Computed values

At the HISS+SOC level, monoclinic WMo3Se6S2 [Cm] (remark: doubtful: it includes the strain energy of another functional's geometry) shows an energy of mixing from Mo3WS8 and Mo3WSe8 in the Imm2 structure of 1.592 meV/atom.